Computed values

| Crystal | Case | Functional | Principal ¹⁷O hyperfine value (smallest in size) [MHz] | Principal ¹⁷O hyperfine value (middle in size) [MHz] | Principal ¹⁷O hyperfine value (largest in size) [MHz] | Core-polarization part of the isotropic ¹⁷O hyperfine coupling [MHz] |
|---|---|---|---|---|---|---|
| baddeleyite-type hafnium dioxide | copper-on-hafnium substitution (CuHf), charge -2, spin 1/2, about C1 symmetry, nucleus: O with 1 Cu at 1.96 Å and 3 Hf at 2.12 to 2.23 Å, 1.96 Å from the atom with the most spin | HSE06 | -24.5 | -24.7 | -49.7 | 5.92 |
| alpha-quartz silicon dioxide | phosphorus–nitrogen defect pair (PSi–NO), charge +1, spin 1/2, about C1 symmetry, nucleus: O with 1 P at 1.53 Å and 1 Si at 1.67 Å, 2.52 Å from the atom with the most spin | HSE06 | -8.57 | -8.74 | -31.6 | 5.71 |